Q: What does DFT (r2SCAN) give for a Ga atom (bonded to 5 O at 1.89 to 2.07 Å) in amorphous InGaZnO4 (defect-free, quenched sample 1) (remark: such values missed their lab check; a learned potential made the glass)?
A: The nuclear quadrupole coupling constant C_Q of ⁷¹Ga is -21.0 MHz and the η<sub>Q</sub> is 0.80.